Within r2SCAN, the (100) surface plane of lithium metagermanate (space group Cmc21) is found to have a surface energy of 0.66 J/m2.